[r2SCAN+U] hexagonal C2MnO6Sr (P63/mmc): density = 3.21 g/cm³, energy above competing phases = 326 meV/atom
[r2SCAN] tetragonal B2Be3Si (I-42d): density = 2.48 g/cm³, energy above competing phases = 4 meV/atom, cohesive energy = 4.80 eV/atom
[r2SCAN] orthorhombic La3Ta2Zr5 (Pmmn): density = 8.01 g/cm³, energy above competing phases = 71 meV/atom, cohesive energy = 5.55 eV/atom, states at Fermi level = 1.14 per eV per atom
[r2SCAN] Ca21Ta10Te41 (C2/m), no spin: density = 5.80 g/cm³, cohesive energy = 4.26 eV/atom, states at Fermi level = 0.194 per eV per atom
[r2SCAN] CrTa17N9 (Cm): density = 15.12 g/cm³, energy above competing phases = 135 meV/atom, cohesive energy = 7.62 eV/atom, states at Fermi level = 0.37 per eV per atom
[r2SCAN+rVV10] monoclinic K5Te12Ti6 (Pm): density = 4.79 g/cm³, energy above competing phases = 14 meV/atom, cohesive energy = 3.80 eV/atom, states at Fermi level = 0.20 per eV per atom
[r2SCAN+U] tetragonal O6RuV2 (P42/mnm): density = 5.46 g/cm³, energy above competing phases = 26 meV/atom
[r2SCAN] cubic Ca3GaLaSb4 (P-43n): density = 4.79 g/cm³, energy above competing phases = 17 meV/atom, cohesive energy = 3.67 eV/atom
[r2SCAN] hexagonal AsMn2Ni2Si (P-6): density = 7.12 g/cm³, energy above competing phases = 25 meV/atom, cohesive energy = 4.35 eV/atom, states at Fermi level = 0.38 per eV per atom
[r2SCAN+rVV10] hexagonal CrCuMgTe3 (P-6c2): density = 5.92 g/cm³, cohesive energy = 3.33 eV/atom
[r2SCAN+U] O1-CoO2 (P-3m1): density = 4.80 g/cm³, energy above competing phases = 188 meV/atom
[r2SCAN] rhombohedral C2MoTc (R-3m): density = 8.97 g/cm³, energy above competing phases = 259 meV/atom, cohesive energy = 6.63 eV/atom, states at Fermi level = 0.35 per eV per atom